bilayer of α-In2Se3-type In2S3 (fourfold side down) on α-In2Se3-type In2S3 (fourfold side up) midway between AcBbA BcCaB and AcBbA CaAbC stacking, strain: +4% biaxial, stacking order: bottom → top, anions: uppercase by DFT-LDA (remark: not checked against measurements) => energy relative to AcBbA BcCaB stacking 31.48 meV per unit cell, interlayer spacing between the facing atomic planes 2.913 Å
bilayer of α-In2Se3-type Al2Te3 (fourfold side down) on α-In2Se3-type Al2Te3 (fourfold side up) with its upper layer shifted 5/12 of the cell's long diagonal from AcBbA AbBcA stacking, sites lettered from the bottom, anions in capitals, AcBbA BcCaB is at 1/3 by r²SCAN+rVV10 (remark: not checked against measurements) => energy relative to AcBbA BcCaB stacking 9.29 meV per unit cell, interlayer spacing between the facing atomic planes 3.655 Å, electrostatic potential step (vacuum above minus below) -8.1 mV